Pb₃ZnTe₄ (lead zinc telluride) (space group C2/m) by r²SCAN => theoretical density 7.801 g/cm3, average nearest-neighbour interatomic distance 3.050 Å, a-axis lattice constant 14.87 Å, unit cell dimension b 4.465 Å, lattice constant c 7.808 Å, ∠(a, c) of the conventional cell 100.5 degrees
SrAg₂O₂ (strontium silver oxide) (space group P-3m1) by SevenNet-0 (machine-learned potential) => enthalpy of formation -1.1 eV per atom